Simulation summary

Formula; Symmetry; System; Method; Remark; Result; experimental value
FeCoSi4; R-3m; gallium dopant on an iron site, on 1 of 4 sublattice sites; PBE; -; "lattice parameter a 3.839 angstrom; cell parameter along the c axis 18.78 angstrom; relative change in volume per atom 3.097 %"; -
Na; Pm-3n; (001) surface, 7.5 Å film; PW91; -; theoretical E_gap 0.00 eV; bulk Na (phase not stated): band gap = 0 eV (a metal, no gap)
InGaSe3; R32; zinc dopant on a gallium site, on 1 of 6 sublattice sites; r2SCAN; -; density of states within about 0.4 eV of the Fermi energy 0.465 states/eV per atom; -
Fe2PtPd; Pmmm; (110) face, 8.8 Å thick film; PBE; -; surface formation energy 1.71 J/m2; -
Bi2Ge2O7; Fd-3m; -; PBE; -; CBM effective mass 0.59 m_e; -
TiIrO4; Cmmm; indium dopant on an iridium site, on 1 of 4 sublattice sites; PBEsol; -; "lattice parameter a 6.489 angstrom; b-axis length 6.516 angstrom; cell parameter along the c axis 3.072 angstrom; mean dopant–neighbour distance over the 6 closest atoms 2.120 angstrom; relative change in volume per atom 2.342 %"; -
BiSbSe3; -; arsenic dopant on a selenium site (next to 3 Sb) in a sheet, on 1 of 21 sublattice sites; HSEsol; doubtful; CBM depth below vacuum 5.83 eV; -
CdZn2O3; P63mc; neutral oxygen vacancy defect (next to 1 Cd and 3 Zn), 36-atom simulation cell, with respect to the elemental phases; PBEsol; -; energy of formation 3.35 eV; -
In3Ga2AlN6; Cm; neutral nitrogen vacancy defect (next to 1 Al, 2 Ga and 1 In), 36-atom simulation cell, with respect to the elemental phases; PBE; -; energy of formation 2.60 eV; -
SrGaSiH; P3m1; (11-20) face, 4.2 Å thick film; rSCAN; -; ionization potential (IP) 3.98 eV; -
Be3CS; P3m1; with -1.2% equibiaxial strain parallel to (0001) in the ordered crystal's frame; rSCAN; -; "theoretical largest eigenvalue gap in the neighborhood of the Fermi level 1.636 eV; theoretical highest occupied to lowest unoccupied eigenvalue gap 1.636 eV"; -
double perovskite Ba2ScTaO6; Fm-3m; -; r2SCAN; -; enthalpy of formation -3.51 eV/atom; -
TaN; P-6m2; (11-20) surface, 4.4 Å film; r2SCAN; -; density of states within about 0.2 eV of the Fermi energy 0.945 states/eV per atom; -
ScGaN2; Cm; neutral O interstitial, under +1% of biaxial strain in the (11-20) plane, 32-atom cell; PBE; -; max. displacement of host atoms 0.608 angstrom; -
Cd2Zn3S4Se; R3m; neutral zinc vacancy defect (next to 4 S), 40-atom simulation cell, with respect to the elemental phases; SevenNet-l3i5 (machine-learned potential); -; energy of formation 3.47 eV; -
Cd3SSe2; Cm; bromine dopant on a selenium site (site 2 of 4), x_Br = 12.5%; r2SCAN; -; "lattice parameter a 15.96 angstrom; b-axis length 4.304 angstrom; cell parameter along the c axis 10.29 angstrom; mean dopant–neighbour distance over the 4 closest atoms 2.886 angstrom; relative change in volume per atom 2.611 %"; -